DFT results

Task: estimate the RPBE result for Y diffusion along the (10-11)[1-210] symmetric tilt grain boundary in hcp Ru (remark: the same calculation in r2SCAN missed its lab check).
Answer: relative energy of substitutional Y, referenced to the most stable Y state there 0.00 eV and relative stability of the Y_Ru–V_Ru pair (energy above the most stable Y state there) 0.95 eV